Task: estimate the PBE0-D3(BJ)/SMD//B3LYP-D4 with no outer waters result for aqueous complex formation ([Pb(NH$_3$)$_2$(H$_2$O)$_2$]^2+ + NH$_3$ = [Pb(NH$_3$)$_3$(H$_2$O)$_2$]^2+) (remark: the same calculation in ωB97M-V/SMD missed its lab check; the method's mean absolute error on like measurements is 8.8 log units).
Answer: log10 of the binding constant at 25 °C 2.3

Task: estimate the optB88-vdW//r2SCAN+rVV10 result for the reaction [C5H6O2]H* + MoO2Cl2 → [C5H6O2]MoOCl2(OH)* at a full inhibitor layer of acetylacetone (enol) (bound by Hacac → C5H7O2* + ½ H2; 2.4 per nm²) on clean Pt(111) (A = 1.67 nm² per cell) (remark: not checked against measurements).
Answer: transition-state energy (relative to the separated reactants) -0.08 eV, activation barrier (from the adsorbed state) 0.71 eV and reaction energy (from the separated reactants to the adsorbed products) -0.89 eV

Task: estimate the PBEsol (partly with r2SCAN force constants) + T-matrix and Boltzmann transport result for Cl on the C site in 4H-SiC (4H structure, h site of the C sublattice, defect charge +3, 1 × 10^20 defects per cm³, scattering by free carriers omitted) (remark: the same calculation in r2SCAN missed its lab check on dopants that give free carriers; from a small supercell, whose images affect the defect strongly).
Answer: mean phonon-defect scattering rate from the mass change alone (2 THz) 0.060 ns⁻¹, mean phonon-defect scattering rate from the mass change alone (3 THz) 0.33 ns⁻¹, mean phonon-defect scattering rate from the mass change alone (4 THz) 1.2 ns⁻¹, mean phonon-defect scattering rate from the mass change alone (6 THz) 11 ns⁻¹, mean phonon-defect scattering rate from the mass change alone (8 THz) 48 ns⁻¹ and mean phonon-defect scattering rate from the mass change alone (12 THz) 21 ns⁻¹

Task: estimate the rev-vdW-DF2 result for a stack of MoS2, WS2 and WS2 (bottom to top) in AbA BcB CbC stacking (sites lettered from the bottom, anions in capitals, strained to a common lattice) (remark: not checked against measurements).
Answer: valence band maximum relative to the vacuum above -5.464 eV and conduction band minimum relative to the vacuum above -4.457 eV

Task: estimate the PBEsol result for pseudomorphic Nb/Re(0001) (remark: the same calculation in r2SCAN+rVV10 missed its lab check on wetting; a layer relaxed to another structure in this method).
Answer: energy per atom to add monolayer 2 from the unstrained bulk metal 0.27 eV and energy per atom to add monolayer 3 from the unstrained bulk metal 0.26 eV

Task: estimate the r2SCAN with HSE06 band edges result for N on O's site in B-Ta2O5 (space group C2/c) (on the 8f site with 2 Ta neighbours at a mean 1.92 Å, in the growth that favours it most, with chemical potentials relative to the elements of -1.03 eV for N and -3.55 eV for O) (remark: an unsure finite-size correction; not checked against measurements).
Answer: formation energy with Fermi level at valence band top (charge +5) -6.99 eV

Task: estimate the r2SCAN with semicore states result for an O atom (bonded to 1 In and 2 Ga at 1.79 to 2.12 Å) in amorphous In-Ga-Zn-O (In:Ga:Zn = 1:3:2) (melt-quench model no. 2, without defects) (remark: such values missed their lab check; a learned potential made the glass).
Answer: quadrupole coupling C_Q of ¹⁷O 5.06 MHz

Task: estimate the r2SCAN+rVV10 result for initially bare NiO(100), after replacing 2.9 O per nm² by 2 Cl each (surface area of 1.38 nm² per cell) (remark: a rebuilt layer, which a real surface needn't reach).
Answer: mean Bader charge before the modification (surface Ni bonded to 1 Cl of the added atoms) 1.24 e, mean Bader charge after the modification (surface Ni bonded to 1 Cl of the added atoms) 1.22 e, mean length of the intact back bonds to O before the modification (surface Ni bonded to 1 Cl of the added atoms) 2.069 Å and mean length of the intact back bonds to O after the modification (surface Ni bonded to 1 Cl of the added atoms) 2.058 Å

Q: What does CCSD(T)//ωB97X-D3(BJ) give for the gas-phase dissociative ionization e⁻ + AlH(NMe2)2 → AlH(NMe2) + NMe2⁺ + 2 e⁻ (remark: not checked against measurements; a ground state's spin is unsure; the ion is taken intact, though it has a lower isomer)?
A: The thermochemical threshold energy at 0 K is 12.91 eV.

Q: What does HSE06 give for an O atom (bonded to 2 Si at 1.64 Å with an angle of 122°; 2.6 Å from the defect's centre; 2.6 Å into the amorphous SiO2 from the interface) at an O vacancy (charge 0; 2.2 Å into the amorphous SiO2 from the interface) in a stack of SiO$_2$ layer on the (111) surface of silicon (remark: one small model of the interface)?
A: The intrinsic-atomic-orbital (IAO) charge of O (ground state) is -0.92 e.

Task: estimate the r2SCAN result for a free-standing 0.68 nm thick (112) film of tetragonal NbAs (space group I4$_1$md) ([1$\bar{1}$0] transport at 300 K, 6 atomic planes, top and bottom surfaces differ, upper one terminated by Nb) (remark: not checked against measurements; magnetic here, unlike the bulk, perhaps spuriously; functionals differ widely on its moments).
Answer: ballistic conductance per width (Fermi level shifted by -0.2 eV) 1.83 G₀/nm, ballistic conductance per width (Fermi level shifted by -0.1 eV) 0.961 G₀/nm, ballistic conductance per width (Fermi level shifted by +0.1 eV) 0.885 G₀/nm and ballistic conductance per width (Fermi level shifted by +0.2 eV) 1.58 G₀/nm

Q: What does r2SCAN+rVV10 give for SiMeCl3 adsorbed on Ir(111), with a quarter layer of O in fcc hollows (2×2) (coverage 0.98 per nm², intact) (remark: at best metastable, as a reacted form is lower in r2SCAN+rVV10)?
A: The net Bader charge on the adsorbate is 0.09 e and the work function change on adsorption is -0.65 eV.